First-principles data

Sr3SnO4(310) surface (I-43m, cubic) by r2SCAN => specific surface energy 0.67 J/m2
ScZr3N3 (Cm), (31-1) surface by PBEsol => specific surface energy 1.63 J/m2